IrRh$_5$Co$_4$ (space group Cmmm) was studied in DFT-PBEsol (remark: not the ground state), where its energy of mixing from Rh3Co2 and Ir3Co2 in the I4/mmm structure equals -2.357 meV/atom, its Poisson's ratio (Hill average) equals 0.252, its longitudinal speed of sound in a polycrystal equals 6.065 km/s, its transverse speed of sound in a polycrystal equals 3.493 km/s and its elastic Debye temperature equals 499.8 K.